DFT results

* Si:HfO2 in the non-polar Pbcn phase, 6.25% Si on cation sites, clamped to the polar phase's (001) plane at -3% biaxial strain, in its own lowest orientation, one quasi-random Hf30Si2O64 cell: DFT (PBEsol) (remark: not checked against measurements) shortest edge of the pseudocubic cell 4.838 Å, middle edge of the pseudocubic cell 5.107 Å, longest edge of the pseudocubic cell 5.672 Å
* one Ti atom on defect-free freestanding single-layer 1T-ZrS2, at the transition state for passing through: r2SCAN+rVV10 distance from the sheet's mid-plane 0.55 Å, Bader charge of Ti 1.43 e, Hirshfeld moment of Ti 0.07 μB, net spin moment 0 μB, shortest Ti-S distance 2.33 Å, shortest Ti-Zr distance 2.70 Å